Computed values

* rhombohedral Fe6Co2Al (R-3): DFT-r2SCAN D_calc 7.59 g/cm³, energy relative to competing phases 40 meV atom⁻¹, cohesion energy 4.71 eV atom⁻¹, DOS at the Fermi level 0.39 per eV per atom
* rock-salt lanthanum monoxide (Fm-3m): DFT-r2SCAN shear elastic modulus 66 GPa, E-modulus 170 GPa
* hexagonal TlGaO3 (P6_3/mmc): r2SCANh formation enthalpy -1.40 eV atom⁻¹
* AgAsO3 (R-3): DFT-r2SCAN formation enthalpy -0.99 eV atom⁻¹